{"compound": "anatase (TiO2)", "system": "Sn-on-Ti substitution, charge +1, spin 1/2, about C2v symmetry, nucleus: Ti with 6 O at 1.81 to 2.13 Å, 2.13 Å from the atom with the most spin, mean of 2 alike", "method": "r²SCAN on HSE06 geometries", "e²qQ/h of ⁴⁷Ti [MHz]": 27.1, "spin density integrated over the atom's Voronoi cell [electrons]": -0.021}